Sn8C7Ge [P3m1] (under biaxial strain of +0.8% in the (0001) plane) was studied in r2SCAN meta-GGA, where its electronic DOS in a window of about ±0.4 eV centered on the Fermi energy equals 0.115 states/eV per atom.
Hf2ZrNbO8 [C222] was studied in GGA-PBE (remark: doubtful), where its electronic DOS in a window of about ±0.4 eV centered on the Fermi energy equals 0.322 states/eV per atom.
L10 FePd [P4/mmm] (no spin) was studied in GGA-PBEsol, where its electronic DOS in a window of about ±0.4 eV centered on the Fermi energy equals 2.193 states/eV per atom and its ΔE relative to the FM-initialized calculation equals 730.9 meV per Fe atom.
TaNb3Co8 [R3m] (+0.8% [0001] uniaxial strain) was studied in GGA-PBE, where its electronic DOS in a window of about ±0.4 eV centered on the Fermi energy equals 1.560 states/eV per atom, its spin polarization P close to the Fermi level equals -5.71 %, its largest local spin magnetic moment μ_spin equals 0.255 μB, its E(ε) − E(0) equals 0.741 meV atom⁻¹ and its uniaxial stress (tension positive) equals 2.633 GPa.
MoB2 (molybdenum diboride) [P63/mmc] (+2.25% [1-100] uniaxial strain) was studied in GGA-PBEsol, where its electronic DOS in a window of about ±0.4 eV centered on the Fermi energy equals 0.279 states/eV per atom, its E(ε) − E(0) equals 7.193 meV atom⁻¹ and its uniaxial stress (tension positive) equals 11.54 GPa.
CrNb3S6 [P6322] (non-spin-polarized) was studied in GGA-PBEsol (remark: doubtful), where its electronic DOS in a window of about ±0.4 eV centered on the Fermi energy equals 0.513 states/eV per atom and its energy relative to the FM-initialized state equals 397.2 meV per Cr atom.
MoVS4 [P-3m1] was studied in PBE+D3(BJ), where its electronic DOS in a window of about ±0.4 eV centered on the Fermi energy equals 0.277 states/eV per atom, its spin polarization P close to the Fermi level equals -18.00 % and its largest local spin magnetic moment μ_spin equals 0.625 μB.
Within r²SCAN+rVV10, Sr2Hg2CTe [P-6] is found to have an electronic DOS in a window of about ±0.4 eV centered on the Fermi energy of 0.242 states/eV per atom.